Calculated properties

surface reaction C2H2(a) → 2 CH(a) on Si-terminated Mo3Si (110) precovered with 17.7 Si per square nanometre, 1.35 nm² cell; rev-vdW-DF2 (remark: the surface itself rearranges; the search may have missed a lower arrangement of the layer; the barrier may be too low, as DFT didn't follow the whole path); carbon–carbon distance in the transition structure (bond being broken) 2.76 Å; magnitude of the TS imaginary frequency with the slab atoms held fixed 158 cm⁻¹; Bader charge on the adsorbate in the transition state (net) -3.07 e; ZPE correction to E_a,fwd -0.10 eV